Computed values

When the complex formed by substitutional cadmium on the gallium site and substitutional silicon on the gallium site in zinc blende GaP (charge 0, atom: P with 1 Si at 2.24 Å, 2 Ga at 2.37 Å and 1 Cd at 2.53 Å, 2.2 Å from the defect) is calculated with r2SCAN, the ground-state Bader charge of P is -1.08 e and the Δq_Bader(P) relative to the pristine bulk is -0.28 e.